Within HSE06, trigonal Al3As3B5N5 (P3m1) is found to have a density of electronic states g(E) within roughly 0.4 eV on either side of the Fermi level of 0.064 states/eV per atom. rhombohedral Hf2N7Ti3W2 (R3m) was studied in r2SCAN+rVV10, where its density of electronic states g(E) within roughly 0.4 eV on either side of the Fermi level equals 0.423 states/eV per atom.